ordered BiSeI0.25Cl0.75 (space group Pm) was studied in r²SCAN, where its average distance d_avg from I to the 2 nearest atoms equals 3.227 Å and its average distance d_avg from Cl to the 2 nearest atoms equals 2.927 Å.

Within HSE, Cs2Tl3I4Br (space group C2/m) is found to have an average distance d_avg from I to the 2 nearest atoms of 3.484 Å and an average distance d_avg from Br to the 2 nearest atoms of 3.282 Å.